CdZnTe2 in R3m, -1% equibiaxial strain in (0001) by PET-OMat-S (machine-learned potential) (remark: without LO-TO splitting) -> top optical phonon 166 cm⁻¹
MgCoGa in P4/nmm by PBEsol (remark: without LO-TO splitting) -> top optical phonon 294 cm⁻¹
NbWMn2 in Fm-3m by PBEsol (remark: without LO-TO splitting) -> top optical phonon 249 cm⁻¹
Pt3CoGe4 in Pm by PBEsol (remark: without LO-TO splitting) -> top optical phonon 281 cm⁻¹
La3Ag3Si2Ge in P-62m by PBEsol (remark: without LO-TO splitting) -> top optical phonon 251 cm⁻¹
YZr8 in P6/mmm by MACE-MPA-0 (machine-learned potential) (remark: without LO-TO splitting) -> top optical phonon 140 cm⁻¹
TiCoPtAl in I-4m2 by SevenNet-0 (machine-learned potential) (remark: without LO-TO splitting) -> top optical phonon 271 cm⁻¹
HgCd3S2Se2 in R3m by PET-OMat-S (machine-learned potential) (remark: without LO-TO splitting) -> top optical phonon 266 cm⁻¹
Mn5Co6Ga in Cmmm by PBEsol (remark: without LO-TO splitting) -> top optical phonon 315 cm⁻¹
SrZnO2 in P4/mmm by optB88-vdW (remark: without LO-TO splitting) -> top optical phonon 490 cm⁻¹
Cs3RbI4 in Im-3m by rev-vdW-DF2 (remark: without LO-TO splitting) -> top optical phonon 78 cm⁻¹
AgCo4 in I4/m by PET-OMat-S (machine-learned potential) (remark: without LO-TO splitting) -> top optical phonon 241 cm⁻¹
YHfNi2 in P4/mmm by SOGGA (remark: without LO-TO splitting) -> top optical phonon 174 cm⁻¹
Au3Cu3Sn2 in Pmmm by r2SCAN (remark: without LO-TO splitting) -> top optical phonon 161 cm⁻¹
In2Li2SrP2 in R-3m by MACE-MPA-0 (machine-learned potential) (remark: without LO-TO splitting) -> top optical phonon 398 cm⁻¹
Fe5Si in P-3m1 by PBEsol (remark: without LO-TO splitting) -> top optical phonon 355 cm⁻¹